Calculated properties

| compound | symmetry | case | theory | remark | ¹⁷O A_iso [MHz] | axial component of the ¹⁷O hyperfine tensor, (A∥ − A_iso)/2 [MHz] | ¹⁷O quadrupolar coupling constant CQ [MHz] | Voronoi spin population of the atom [electrons] |
|---|---|---|---|---|---|---|---|---|
| alpha-alumina | R3̄c | calcium on the aluminum site paired with gallium on the aluminum site (CaAl–GaAl), charge 0, spin 1/2, about C1 symmetry, nucleus: O with 2 Al at 1.87 to 1.93 Å, 1 Ga at 1.93 Å and 1 Ca at 2.15 Å, 2.18 Å from the atom with the most spin | PBEsol on HSE06 geometries | - | -40.4 | -52.1 | -3.78 | 0.323 |
| ferroelectric orthorhombic hafnium oxide | - | carbon on the oxygen site paired with nitrogen on the oxygen site (CO–NO), charge 0, spin 1/2, on the O site with 4 Hf at a mean 2.18 Å and the O site with 4 Hf at a mean 2.18 Å, about C1 symmetry, nucleus: O with 3 Hf at 2.01 to 2.26 Å, 2.59 Å from the atom with the most spin | PBEsol on HSE06 geometries | the electron may be partly the host's own | -7.86 | -4.24 | 1.57 | 0.032 |
| baddeleyite (zirconia) | - | platinum on the zirconium site (PtZr), charge -1, spin 1/2, about C1 symmetry, nucleus: O with 1 Pt at 1.99 Å and 2 Zr at 2.06 to 2.09 Å, 1.99 Å from the atom with the most spin | PBEsol on HSE06 geometries | this charge is never the stable one | -5.09 | -2.56 | -5.87 | 0.014 |